With hybrid DFT (HSE06), we obtain for B20 nickel monosilicide [P213] a density of states within about 0.4 eV of the Fermi level of 0.247 states/eV per atom.

With r²SCAN+D3(BJ), we obtain for a neutral S vacancy (site 3 of 3) in Ta4MoS3Se7 [R3m] (45-atom cell) a density of states within about 0.4 eV of the Fermi level of 0.487 states/eV per atom.

Calculations on a Br-on-I substitution (2-fold site) in a sheet of ScOI (scandium oxyiodide) (25% Br doping) with HSE12 yield a theoretical widest gap near the Fermi level of 3.459 eV and a theoretical gap between filled and empty levels of 3.459 eV.

Calculations on AsO6SbSr2 [C2/m] with PBEsol+D3 (remark: doubtful: it includes the strain energy of another functional's geometry) yield an energy of mixing from SrSbO3 and SrAsO3 in the C2/m structure of -6.491 meV/atom.

Calculations on a film, in (100) orientation, of AgMgRbTe2 (about 9 Å thick, with selenium in place of the outermost tellurium) with DFT (r2SCAN) yield an electron affinity of 2.46 eV.

With hybrid DFT (HSE06), we obtain for a sheet of AsP an electron affinity of 3.79 eV.

Calculations on an Al-on-Sn substitution in Hf2SSe5Sn [P3m1] (1-in-4 replacement) with PET-OMat-S+D3(BJ) (machine-learned potential) yield a substitution energy of -0.56 eV.

With DFT (r2SCAN), we obtain for the (001) facet of PbS2 (lead(IV) sulfide) [Pa-3] (slab thickness = 10.3 Å) a surface energy of 0.20 J/m2.